{"compound": "Cl-terminated m-HfO₂(1̄11) (9.2 Cl nm⁻²)", "system": "ligand transfer Cl* + CH3COOH → CH3COO* + HCl, which hands CH3COO to a top Hf atom (originally bonded to 4 O and 3 Cl), surface unit cell of 1.31 nm²", "method": "r2SCAN+rVV10", "remark": "not checked against measurements; a far lower form of the product probably exists; includes the strain of a crowded layer; the product has a lower form", "reaction energy (from the separated reactants to the separated products) [eV]": 0.06, "desorption energy of the gaseous product [eV]": 0.32}
{"compound": "the gas-phase dissociative electron attachment e⁻ + AsO2Cl → AsO2 + Cl⁻", "method": "r2SCAN-D4//ωB97X-D3(BJ)", "remark": "not checked against measurements", "thermochemical threshold energy at 0 K [eV]": -1.00}
{"compound": "monoclinic zirconium dioxide", "system": "oxygen divacancy, charge +1, spin 1/2, on the O site with 4 Zr at a mean 2.21 Å and the O site with 3 Zr at a mean 2.09 Å, about C1 symmetry, nucleus: Zr with 6 O at 2.05 to 2.18 Å, 4.14 Å from the atom with the most spin", "method": "r2SCAN on HSE06 geometries", "remark": "hardly checked against measurements for such a metal; much of the isotropic part may be the PAW potential's error; the isotropic part is numerically unsure by about 3 MHz; the orbital term is left out, and may be large; the isotropic part lacks core polarization; in a test radical the isotropic part was over 25% off the all-electron value", "isotropic ⁹¹Zr hyperfine coupling a [MHz]": -49.9}
{"compound": "In₂O₃ (amorphous)", "system": "O atom (bonded to 4 In at 2.11 to 2.19 Å), melt-quench model no. 4, without defects", "method": "LAK on r2SCAN geometries", "remark": "such values missed their lab check; a learned potential made the glass", "quadrupole coupling C_Q of ¹⁷O [MHz]": -1.16}
{"compound": "Be-doped wurtzite Zn₀.₆₇Mg₀.₃₃O with Be on 8.33% of cation sites", "system": "fully relaxed, single Zn₂₈Mg₁₆Be₄O₄₈ SQS", "method": "HSE06", "remark": "not checked against measurements", "lattice constant a [Å]": 3.210, "lattice constant c [Å]": 5.103}
{"compound": "a-InGaZnO (In:Ga:Zn = 4:1:1)", "system": "O atom (bonded to 3 In and 1 Zn; to 2 In and 1 Zn without the defect; 3.82 Å from the defect) at an O vacancy holding one H (charge -1; as H on metal; the missing O was bonded to 3 In and 1 Zn; nearest metals Zn at 1.6 Å, In at 2.1 Å, In at 2.2 Å, In at 3.6 Å and In at 3.7 Å)", "method": "HSE06 on r2SCAN geometries", "remark": "such values missed their lab check; a learned potential made the glass; it may ionize in a larger cell; metals trap two of the electrons, and in HSE06 such forms are almost never as stable as charge +1; includes a lasting rearrangement of the glass", "quadrupole coupling C_Q of ¹⁷O [MHz]": -2.17}
{"compound": "bare TiN(100)", "system": "reaction MoOF4 → MoOF3* + F* at a full inhibitor layer of aniline (bound by aniline → C6H6N* + ½ H2; 4.5 per nm²), 1.78 nm² cell, gas at 10 Pa", "method": "transition-state theory on optB88-vdW//r2SCAN+rVV10", "remark": "not checked against measurements; from a constrained structure, not a true saddle; other bonds change too; the inhibitors move aside, over an unknown barrier; the top may be a constrained point on the way into the layer; with estimated vibrations", "log10 of the reverse rate constant in s⁻¹ (400 °C)": -11.9}
{"compound": "amorphous In-Ga mixed oxide with a molar In-to-Ga ratio of 1:5", "system": "Ga atom (bonded to 5 O; 3.85 Å from the defect) at an O vacancy holding one H (charge -1; as H on metal; the missing O was bonded to 1 In and 3 Ga; nearest metals Ga at 1.5 Å, Ga at 2.1 Å, Ga at 2.1 Å, In at 2.3 Å and In at 3.5 Å)", "method": "r2SCAN", "remark": "such values missed their lab check; a learned potential made the glass; metals trap two of the electrons, and in HSE06 such forms are almost never as stable as charge +1; the sign means little, as η is near 1", "quadrupole coupling C_Q of ⁷¹Ga [MHz]": -12.7, "field-gradient asymmetry η": 0.99}
{"compound": "H₂PO₄⁻-promoted hydrolytic scission of the Si–N bond of the Si3N4 model cluster Si(NH₂)₃-NHSiH₃ in water", "system": "associative pathway, 3 additional explicit waters, etchant concentration 1 mol/L", "method": "ωB97M-V/SMD//B3LYP-D4", "remark": "this method missed its lab check", "electronic energy of the reactant complex relative to the separated reactants [kJ/mol]": -47.1, "electronic energy of the first transition state relative to the separated reactants (Si-O forms) [kJ/mol]": -24.7, "electronic energy of the first intermediate relative to the separated reactants (adduct) [kJ/mol]": -48.2, "electronic energy of the second transition state relative to the separated reactants (H transfer) [kJ/mol]": -43.9, "electronic energy of the second intermediate relative to the separated reactants (adduct) [kJ/mol]": -86.0, "electronic energy of the third transition state relative to the separated reactants (H transfer) [kJ/mol]": -55.9}
{"compound": "wurtzite gallium(III) nitride", "space_group": "P6₃mc", "system": "complex of the fluorine interstitial and a gallium monovacancy, defect charge +1, electron spin 3/2, point symmetry close to C_3v", "method": "r2SCAN on HSE06 geometries", "remark": "a state with opposed spins is lower; the ground state is unsure", "net spin on all the F atoms [electrons]": 0.07, "net spin on all the Ga atoms [electrons]": -0.03, "net spin on all the N atoms [electrons]": 2.96}
{"compound": "gas-phase reaction Rh(EtCp)(cod) → Rh(CH3)(cod) + cyclo[C(CH2)CHCHCHCH]", "system": "cod: 1,5-cyclooctadiene", "method": "r2SCAN+rVV10//PBE0-D3(BJ)", "remark": "not checked against measurements", "reaction enthalpy at 298 K [kJ/mol]": 313.0}
{"compound": "a single Pt adatom on Mo(110)", "system": "unreacted with the surface", "method": "r2SCAN+rVV10", "remark": "this method missed its lab check", "binding energy against the free atom (positive if bound) [eV]": 6.67}
{"compound": "vacancy–substitutional complex V_Te–Hf_Mo in a freestanding 2H-MoTe₂ sheet", "method": "dielectric-dependent range-separated hybrid r2SCAN", "remark": "such values missed their lab check", "transition level above valence band (+1/0) [eV]": 0.49, "transition level below conduction band (+1/0) [eV]": 1.41, "transition level relative to the vacuum level (+1/0) [eV]": -4.91, "transition level above valence band (0/-1) [eV]": 0.54, "transition level below conduction band (0/-1) [eV]": 1.36, "transition level relative to the vacuum level (0/-1) [eV]": -4.86}
{"compound": "the aqueous conversion of [Mo(OH)5(H2O)]⁻ (distorted octahedral, triplet) to [Mo(OH)5]⁻ (trigonal bipyramidal, triplet)", "system": "balanced by liquid water", "method": "ωB97M-V/SMD//B3LYP-D4 with no outer waters", "remark": "not checked against measurements", "standard Gibbs energy change at 25 °C [kJ/mol]": -12.1}
{"compound": "O-vacancy complex with 2 N in place of 2 neighboring O, near the interface between amorphous HfO₂ and the amorphous In₃GaZn₂O₈ beneath it", "system": "z = 0.1 Å into amorphous HfO₂, with z = 0 at interface 1", "method": "TASK", "remark": "one site in one model; a metastable level in HSE06; the glass itself may hold the carrier; a nearby site is lower; a lower state of another sort isn't counted; the defect moves or rebonds away from this site; includes a wider rearrangement of the stack; the same calculation in HSE06 missed its lab check", "transition level above valence band of amorphous In3GaZn2O8 (+2/+1) [eV]": 0.53}
{"compound": "amorphous In-Ga oxide (In:Ga = 2:1)", "system": "O atom (bonded to 2 In and 1 Ga; 1.87 Å from the defect) at interstitial H (charge +1; as a hydroxyl; nearest metals In at 2.5 Å, In at 2.6 Å, Ga at 2.6 Å, In at 2.6 Å and In at 2.7 Å)", "method": "LAK on r2SCAN geometries", "remark": "such values missed their lab check; a learned potential made the glass", "quadrupole coupling C_Q of ¹⁷O [MHz]": -3.61}